Within r²SCAN, Pr2WC2 (001) (P42/mnm, No. 136) is found to have an adsorption energy of H by r2SCAN of -0.90 eV. Within r2SCAN+U, Ni7SnTa16O48 (P-1, No. 2) (remark: the magnetic order is undecided) is found to have a largest atomic moment of 1.72 μB, a magnetisation of 0.03 T and a lead of parallel spins over the best other order of -3 meV per magnetic atom. C15 KBi2 (311) was studied in r2SCAN+rVV10, where its surface energy equals 0.34 J/m². Within r²SCAN, Nd2GaTe (10-11) (R-3m, No. 166) is found to have a surface energy of 0.79 J/m². Y4IrCu3 (211) (Im-3m, No. 229) was studied in r²SCAN, where its surface energy equals 1.26 J/m². LaTmO3 (Pnma) was studied in r²SCAN, where its volume equals 14.7 Å³ per atom. Within RPBE, the (101) surface of ThFeC (P42/mmc) is found to have an adsorption energy of N by RPBE of -1.06 eV. Within r²SCAN, ScMg2 (Cmcm, No. 63) is found to have a density of 2.23 g/cm³, an energy above competing phases of 15 meV/atom, a cohesive energy of 2.50 eV/atom and a states at Fermi level of 0.82 per eV per atom. Within r2SCAN+U, Fe9Ti7O24 (P1, No. 1) (remark: the magnetic order is undecided) is found to have a magnetic moment of 0.70 μB per atom. Within r2SCAN+rVV10, the (110) surface of Cs5P2I (I4/mcm) (remark: perhaps lowered by a distortion) is found to have a surface energy of 0.27 J/m². Within r²SCAN, MnCuAl2 (112) (I4/mmm, No. 139) is found to have a work function of 4.41 eV. The (110) surface of La2Rh4In3 (Cmce) was studied in r²SCAN, where its work function equals 3.50 eV. Within r2SCAN+U, Fe2BP3O12 (P63/m) is found to have a magnetic moment of 0.00 μB per atom. Within r2SCAN+rVV10, CaAgBi (P63mc, No. 186) is found to have a density of 7.57 g/cm³, an energy above competing phases of -25 meV/atom and a cohesive energy of 3.29 eV/atom. Within the study of doping limits (r2SCAN+rVV10, against HSE06's band edges), Sr3PtSb2 (Pnma, No. 62) is found to have a n-type doping limit below the conduction-band bottom of -0.70 eV, a p-type doping limit above the valence-band top of -0.82 eV and a lower doping limit of -0.82 eV. Within r²SCAN, Sc6SbS5 (C2/m) is found to have a density of 4.03 g/cm³, an energy above competing phases of 66 meV/atom, a cohesive energy of 5.35 eV/atom and a states at Fermi level of 0.48 per eV per atom.